We ran ωB97X-D3(BJ) on gaseous Si(NHSiMe3)⁻ (triplet, anion of: (trimethylsilylamido)silicon) (remark: a ground state's spin is unsure) and found that its vibrational zero-point energy is 3.423 eV.
When gaseous Ga(iPr)2⁻ (singlet, anion of: diisopropylgallium) is calculated with ωB97X-D3(BJ), the vibrational zero-point energy is 4.985 eV.
When gaseous AsCl2(NEtMe)⁻ (doublet, anion of: dichloro(ethylmethylamino)arsine) is calculated with ωB97X-D3(BJ), the vibrational zero-point energy is 3.065 eV.
When gaseous Os(OH)3 (name: trihydroxoosmium) is calculated with ωB97X-D3(BJ), the vibrational zero-point energy is 1.133 eV, the smallest harmonic wavenumber is 60 cm-1 and the highest harmonic vibrational frequency is 3831 cm-1.